First-principles data

Formula; System; Functional; Remark; Result
oxygen interstitial impurity at the Σ75 asymmetric boundary in bcc tungsten ((3 4̄ 0)/(2 1̄1 10), 52.2° misorientation); site ranked 106 of 117 from the most stable by a learned potential, 0.66 solute atoms per nm²; r2SCAN meta-GGA; it moved off that site as it relaxed; "closest O-W approach 2.06 Å; Bader-analysis charge state of the oxygen solute (negative = electrons gained) -1.28 e; volume of the O solute's Voronoi cell 11.5 Å3"
gaseous SiBr4; name: silicon tetrabromide; B2GP-PLYP-D3(BJ)//ωB97X-D3(BJ); -; "vertical ionization potential 10.60 eV; adiabatic ionisation energy 10.27 eV"
HCl adsorbed on bare WC(0001), ending in W; coverage 1.14 per nm², intact; r2SCAN+rVV10; at best metastable, as a reacted form is lower in r2SCAN+rVV10; "net Bader charge of the adsorbate -0.02 e; adsorption-induced work function change -0.59 eV"
c-elemental silicon; H interstitial adjacent to a substitutional Sb atom (Hᵢ–Sb_Si), net spin 0 μB at charge +2 and 1 μB at charge +1; HSE06 hybrid DFT; "one charge is never the lowest (negative U); the pair isn't bound at some charges; such values missed their lab check"; "reorganization energy in charge state +2, from the optimized geometry of charge state +1 0.06 eV; Huang–Rhys factor S for relaxation in charge state +2 from the geometry of charge state +1 2.5; effective harmonic phonon energy of the q = +2 potential energy curve in the +2/+1 configuration coordinate diagram 25 meV; reorganization energy in charge state +1, from the optimized geometry of charge state +2 0.07 eV; Huang–Rhys factor S for relaxation in charge state +1 from the geometry of charge state +2 2.3; effective harmonic phonon energy of the q = +1 potential energy curve in the +2/+1 configuration coordinate diagram 28 meV"
gaseous Mn(OH)(CO)3⁺; cation of: tricarbonyl(hydroxo)manganese; ωB97M-V//ωB97X-D3(BJ); -; spin degeneracy of the electronic ground state 6
unsupported 4-cation-layer (001) slab cleaved from ferroelectric o-Hf₀.₅Zr₀.₅O₂ (Pca21); polar axis c, Hf and Zr in alternate planes, with 1 × (OH⁻ added on the positive face and H⁺ added on the negative face) per 26 Å² cell; PBEsol on r2SCAN+rVV10 geometries; not checked against measurements; "specific surface energy (mean of both faces, relative to the crystal and free H2O at 0 K) 1.18 J m-2; relative energy (references: bulk monoclinic P21/c and free H₂O, 0 K) 542.9 meV per cation; bulk energy of the parent phase with respect to monoclinic P21/c bulk 55.8 meV per cation"
gas-phase dissociative electron attachment e⁻ + SnCl4(NHMe2) → SnCl3(NHMe2)⁻ + Cl; -; B2GP-PLYP-D3(BJ)//ωB97X-D3(BJ); not checked against measurements; thermochemical threshold E_th(0 K) -0.11 eV
one added water molecule (whole or as two hydroxyls) in amorphous In-Zn oxide (In:Zn = 1:5); at a site beside a void where it rests at charge 0 as two hydroxyls, with O bonded to Zn at 1.94 Å, Zn at 1.98 Å, Zn at 2.30 Å, and O bonded to Zn at 1.97 Å, Zn at 2.16 Å, Zn at 2.22 Å, Fermi level at the conduction band minimum, against water vapour; HISS; "a learned potential made the glass; not checked against measurements, and a related check on crystals missed; without dispersion; one site in one model"; defect formation energy, q = 0 -0.80 eV